Task: estimate the HISS result for a Si dangling bond (backed by two Si and one O) with Al in place of the Si near the interface of SiO2 on Si0.75Ge0.25(001) strained to Si (in the Si$_{0.75}$Ge$_{0.25}$, 0.8 Å away from interface 2) (remark: one site in one model; a hybrid's energy for a metal is a doubtful reference; not checked against measurements).
Answer: passivation reaction energy (negative if exothermic) exchanging atoms with fcc Al and Si (Fermi level at mid-gap of Si0.75Ge0.25) -1.31 eV